DFT results

Compound & Symmetry & System & Theory & Result \\
\hline
Cu2BeSiTe4 & I-42m & - & r2SCAN+rVV10 & elongation of the equilibrium shape 1.06; flatness of the equilibrium shape 1; share of the equilibrium shape on its main form of face 47 %; mean surface energy of the equilibrium shape 0.55 J/m²; formation energy of a 5 nm particle -0.058 eV per atom; sphericity of the equilibrium shape 0.95 \\
C15 HfNi2 & Fd-3m & (331) facet, spin polarisation off & DFT (PBEsol) & work function 4.04 eV \\
Pt5AgSi & P4/mmm & (113) facet & DFT (PBEsol) & work function 5.32 eV \\
ThNi2 & P6/mmm & - & DFT (r2SCAN) & computed band gap 0.00 eV \\